gaseous SnH3Br⁻, doublet, anion of: bromotrihydridotin
functional: ωB97X-D3(BJ)
largest ∠H–Sn–H: 103 °